Computed values

r2SCAN, from the optical spectrum predicts that YMg2Zr5CN7 in I4mm, no. 107 has a plasma energy of the free electrons of 4.74 eV.